monoclinic HfO2 [P21/c], Se on O's site, on the O site with 3 Hf neighbours at a mean 2.08 Å, net spin 0 μB at charge 0 and 1 μB at charge -1 / HSE06 (remark: from an extrapolated curve; such barriers missed their lab check, and real ones can be far lower) / classical activation energy for electron capture at charge 0, from the CC diagram 0.10 eV / Marcus barrier height for electron trapping at the defect with charge 0 0.11 eV